Calculated properties

| Crystal | Symmetry | Functional | ρ_calc [g/cm^3] | Average nearest-neighbor distance [Å] | a-axis length [Å] | Unit-cell edge length c [Å] | Mean bond length at the Sc site for 6-fold coordination [Å] |
|---|---|---|---|---|---|---|---|
| ScGaO3 | R3c | DFT (PBEsol) | 5.088 | 1.960 | 5.173 | 13.75 | 2.114 |